Q: What does PET-OMat-S (machine-learned potential) give for GaInNi12MoV (I4mm, tetragonal)?
A: The V/N is 11.8 Å³ per atom.

Task: estimate the SevenNet-l3i5+D3(BJ) (machine-learned potential) result for KZrSe2F (P21/m).
Answer: V/N 24.8 Å³ per atom

Task: estimate the MACE-MPA-0 (machine-learned potential) result for MoAu2 (Cmcm).
Answer: V/N 16.9 Å³ per atom

Task: estimate the HSE06 result for RhSnBaGe2 (Fmm2, orthorhombic).
Answer: V/N 22.7 Å³ per atom